| compound | space group | theory | r2SCAN-calculated K_Reuss at 300 K [GPa] |
|---|---|---|---|
| Mg6Cu16Si7 | #225 | r2SCAN, Reuss's bound at 300 K | 114.1 |